DFT results

Compound	Symmetry	Case	Method	Remark	Seebeck coefficient α for a doping density of 1e+18/cm³ at 300 K [μV/K]	Seebeck coefficient α for a doping density of 1e+19/cm³ at 300 K [μV/K]
Ag2In2TeSe3	#5	free carriers (electrons)	r²SCAN+SOC	The undoped crystal's own electrons and holes change the coefficient by 10 μV/K or more up to 10¹⁸ per cm³ at 900 K, and the second set's often at heavier doping and lower temperature too. Those values hang on the gap, and on giving electrons and holes the same relaxation time. r2SCAN usually makes a gap too narrow. HSE06 gives these bands a gap of 0.85 eV	-161	-54